Computed values

According to r²SCAN+U, FeV$_{2}$O$_{5}$ [Cmcm] has a net magnetic moment μ of 0.00 μB per atom. At the r²SCAN shifted to the HSE06 gap level, BaLa4Ti4O15 [P3c1] shows a direct absorption onset at α = 1 μm⁻¹ of 4.57 eV, a theoretical absorption onset energy minus bandgap of 0.03 eV, a direct absorption onset at α = 10 μm⁻¹ of 4.87 eV, an absorption coefficient at 589 nm from direct transitions of 0.00 per μm and an ideal solar cell efficiency η (thickness L = 0.5 μm, direct absorption) of 0.0 %. At the r²SCAN level, Pd$_{5}$AuSe$_{8}$ [F-43m] shows a lightness (L*) of 78, an a* of 3, a b* coordinate in CIELAB colour space of -1 and a chroma C* of 3. At the r²SCAN level, La$_{3}$RhGa [C2/m] shows a spectral extent of optical hyperbolicity of 0.00 eV and a mean imaginary dielectric constant ε₂ due to interband transitions at wavelengths of 800 to 2500 nm of 40. At the r²SCAN shifted to the HSE06 gap level, Li2ThP2 [P-3m1] shows a static index of refraction (electronic only) of 3.06, a clamped-ion dielectric permittivity ε(∞) of 9.37, a refractive index n (λ = 589 nm) of 4.18, a birefringence in the long-wavelength limit of 0.331, a birefringence (λ = 589 nm) of 0.502 and a direct absorption onset at α = 1 μm⁻¹ of 1.97 eV. According to r²SCAN, Ba$_{6}$AuZn$_{5}$ [Cmmm] has an unscreened Drude plasma frequency ħω_p of 3.89 eV, a smallest principal value of unscreened ħω_p of 3.74 eV, an energy of the lowest plasmon mode of 3.43 eV, a width of the transparency window above the plasmon of 0.00 eV, a LSPR quality factor −ε′/ε″ (λ = 633 nm) of 0.17 and a solar absorptance of an opaque sample of 37 %. According to r²SCAN, Ti$_{4}$Sn$_{2}$CO [P-3m1] has a Drude plasma energy ħΩ_p of 4.58 eV, an rms electron group velocity at E$_{F}$ of 4.44 ×10⁵ m/s, a figure of merit ρ$_{0λ}$ of 11.2 ×10⁻¹⁶ Ω m², a lowest Drude plasma frequency of 2.85 eV, a Drude plasma energy (maximum over directions) of 5.24 eV and a ρλ along the most favorable axis of 8.49 ×10⁻¹⁶ Ω m². At the r²SCAN+U level, Ni$_{5}$Te$_{2}$O$_{12}$ [C2] shows an elastic constant C$_{44}$ of 39.9 GPa, an elastic constant C$_{55}$ of 58.0 GPa, an elastic constant C$_{66}$ of 75.0 GPa, an elastic constant C$_{15}$ of -2.1 GPa, an elastic constant C$_{25}$ of -0.6 GPa and an elastic constant C$_{35}$ of -7.1 GPa. At the r²SCAN level, SrPt$_{3}$Ge [I4mm] shows a formation energy of -0.81 eV atom⁻¹. According to r²SCAN, LaIrCuGa$_{2}$ [P4/nmm] has an interband imaginary permittivity ε″ at 3 eV of 9.4 and an interband imaginary permittivity ε″ at 5 eV of 8.4. According to r²SCAN, LaRuCu [Imma] has a modulus of rigidity of 24.7 GPa, an E-modulus of 69.4 GPa, a Poisson ratio of 0.40, a volumetric mass density of 9.26 g/cm³, a bulk modulus B of 115 GPa and a universal anisotropy index (5G_V/G$_{R}$ + K$_{V}$/K$_{R}$ − 6) of 1.5. At the r²SCAN level, NaAlF$_{5}$ [C2/c] shows a formation energy of -2.98 eV atom⁻¹. At the r²SCAN+rVV10 shifted to the HSE06 gap level, Tl$_{2}$CuSbS$_{4}$ [I-4] shows a theoretical absorption onset energy minus bandgap of 0.08 eV, a direct absorption onset at α = 10 μm⁻¹ of 1.97 eV, an absorption coefficient at 589 nm from direct transitions of 27 per μm and an ideal solar cell efficiency η (thickness L = 0.5 μm, direct absorption) of 27.9 %. At the r²SCAN+U level, ScCrTeO$_{6}$ [P-31c] shows an O quadrupolar coupling constant C$_{Q}$ (absolute value) of 6.16 MHz and a highest O NQR frequency of 1.66 MHz. At the r²SCAN level, LiY$_{2}$MnS$_{5}$ [Cmc2$_{1}$] shows a largest sphere-integrated spin magnetic moment of 3.42 μB and an energy of the lowest competing magnetic order relative to the lowest altermagnetic order of -85 meV per magnetic atom. At the r²SCAN level, Y$_{3}$Al [Pm-3m] shows a density of states at the Fermi level of 0.79 per eV per atom. At the r²SCAN level, LiHfSnS$_{4}$ [Imma] shows a volume-normalised absorption cross-section of a small spherical particle in water over 400–700 nm of 9.7 μm²/μm³ and a volume-normalised absorption cross-section of a small spherical particle in water over 700–1350 nm of 5.0 μm²/μm³. At the r²SCAN level, Ti$_{2}$Ru$_{3}$Sn [P4/mmm] shows a lightness (L*) of 79, an a* of 2, a b* coordinate in CIELAB colour space of -4 and a chroma C* of 4. At the r²SCAN level, BaPdSn$_{4}$ [Cmcm] shows a ρλ product along the least favorable axis of 17.8 ×10⁻¹⁶ Ω m². According to r²SCAN, BaZnTe₂O₇ [Ama2] has a mean Bader effective charge Q$_{B}$ of Ba of 1.68 e, a mean Bader effective charge Q$_{B}$ of Zn of 1.39 e, a mean Bader effective charge Q$_{B}$ of Te of 2.86 e and a mean Bader effective charge Q$_{B}$ of O of -1.26 e. According to r²SCAN+rVV10, K$_{2}$Se$_{2}$S [Cmc2$_{1}$] has a ΔE(VB1–VB2) of 0.09 eV. According to r²SCAN+rVV10, Rb$_{4}$RhSbCl$_{12}$ [P4/mmm] has a formation energy of -1.63 eV atom⁻¹. At the r²SCAN level, ScHf2As3 [C2/m] shows an atomic volume of 20.5 Å^3/atom. According to r²SCAN, Hf₄AlBi₂ [I4/mcm] has a Hf 5d partial density of states at the Fermi level per eV per Hf atom of 0.92, an Al 3p partial density of states at the Fermi level per eV per Al atom of 0.082, a Bi 6s partial density of states at the Fermi level per eV per Bi atom of 0.016 and a Bi 6p partial density of states at the Fermi level per eV per Bi atom of 0.20. According to r²SCAN, Na2Ni2ZrS4 [P-1] has an atomic volume of 18.0 Å^3/atom. At the r²SCAN level, Ni$_{2}$Pd$_{6}$Au$_{3}$ [P-1] shows an atomic volume of 15.1 Å^3/atom. At the r²SCAN level, In$_{3}$SnO$_{6}$ [R-3] shows a volume-normalised absorption cross-section of a small spherical particle in water over 400–700 nm of 2.0 μm²/μm³ and a volume-normalised absorption cross-section of a small spherical particle in water over 700–1350 nm of 42 μm²/μm³. At the r²SCAN level, Zr$_{4}$Ni$_{3}$Al$_{16}$ [P4/mmm] shows an interband imaginary permittivity ε″ at 0.5 eV of 81, an interband imaginary permittivity ε″ at 0.75 eV of 45, an interband imaginary permittivity ε″ at 1 eV of 32, an interband imaginary permittivity ε″ at 1.25 eV of 28, an interband imaginary permittivity ε″ at 1.5 eV of 25 and an interband imaginary permittivity ε″ at 2 eV of 19. According to r²SCAN, CuAu$_{4}$Zn$_{4}$ [I4/mmm] has a Cu 3d partial density of states at the Fermi level per eV per Cu atom of 0.080, an Au 5d partial density of states at the Fermi level per eV per Au atom of 0.066 and a Zn 3d partial density of states at the Fermi level per eV per Zn atom of 0.005. According to r²SCAN, Pd$_{6}$Sn$_{2}$Te [P-62m] has an interband imaginary permittivity ε″ at 3 eV of 8.8 and an interband imaginary permittivity ε″ at 5 eV of 6.3. According to r²SCAN+U, Ba$_{3}$Mn$_{2}$MoO$_{9}$ [P-3m1] has a Drude plasma energy ħΩ_p of 0.87 eV, an rms electron group velocity at E$_{F}$ of 3.46 ×10⁵ m/s, a figure of merit ρ$_{0λ}$ of 243 ×10⁻¹⁶ Ω m², a lowest Drude plasma frequency of 0.61 eV, a Drude plasma energy (maximum over directions) of 0.98 eV and a ρλ along the most favorable axis of 197 ×10⁻¹⁶ Ω m². According to r²SCAN, Ni$_{8}$Cu [I4/mmm] has a formation energy of 0.03 eV atom⁻¹.